Computed values

When the reaction Ru(chd)(CO)3 → Ru(chd)(CO)2* + CO* (Ru(chd)(CO)3 = tricarbonyl(1,3-cyclohexadiene)ruthenium) at a full inhibitor layer of trimethoxy(propyl)silane (bound by Si(nPr)(OMe)3 → SiC5H13O2* + CH3O*; 1.7 per nm²) on bare TiN(100) (1.78 nm² cell, gas at 10 Pa) is calculated with transition-state theory on r2SCAN+rVV10 (remark: not checked against measurements; a higher saddle may lie on the way; an unconfirmed saddle; its electronic state is in doubt; with estimated vibrations), the log10(A / s⁻¹) for the reaction from the adsorbed state at 250 °C is 13.1.